{"formula": "Ni4ScAs2", "sg": "P4_2/mnm", "case": "point defect Y_Sc, 1 in every 4 substituted", "xc": "HSE06", "mean density of states in a window of roughly ±0.4 eV centred on EF [states/eV per atom]": 0.490}
{"formula": "(11-20)-oriented MnKSbI6 surface", "sg": "P312", "case": "d_slab = 11.3 Å", "xc": "GGA-PBEsol", "electron affinity [eV]": 4.1}